First-principles data

compound & case & theory & remark & thermodynamic charge-state transition energy (+3/+2) measured from the valence band top of amorphous In$_{2}$O$_{3}$ [eV] \\
\hline
O vacancy with added NH near the interface of amorphous HfO$_{2}$ on amorphous In$_{2}$O$_{3}$ & 1.0 Å into the amorphous HfO2 from interface 1 & hybrid DFT (HSE06) & one site in one model; a metastable level; the passivant doesn't stay bonded at the defect; its depth differs with its charge; this method missed its lab check & 1.64 \\